DFT results

Y2Cr2C3 (C2/m), +2% biaxial strain in the (001) plane; MS-B86bl; V/N 13.8 Å³ per atom
FeCo2Ga4 (I4/mmm), +2.4% biaxial strain in the (001) plane, other dimensions held; DFT-PBEsol (remark: doubtful); DOS within ~0.2 eV of EF 0.650 states/eV per atom; largest atomic spin magnetic moment 0.000 μB; energy relative to the unstrained structure 15.72 meV per atom
BaCaSeTe (P2/m), Pm order with 67% unlike pairs; hybrid DFT (HSE06); V/N 34.6 Å³ per atom
CoPtNi2Al4 (I4mm); HISS; calculated VBM–CBM gap 0.00 eV